Simulation summary

When Li on Hf's site in HfZrO4 (P21) (an ordered alloy) is calculated with HSE06 hybrid DFT (remark: this charge state isn't settled), the nearest-neighbour distance dNN of Li (neighbour: O), charge +2 is 1.88 Å and the lithium displacement from the lattice site in the +2 charge state is 0.77 Å.
We ran DD-RSH-CAM on Li incorporated on the Sc sublattice in cubic scandia (lattice site of multiplicity 8 and Wyckoff letter a, bonded to 6 O, bond lengths averaging 2.12 Å) and found that its nearest-neighbour distance dNN of Li (neighbour: O), charge -2 is 2.21 Å and its lithium displacement from the lattice site in the -2 charge state is 0.04 Å.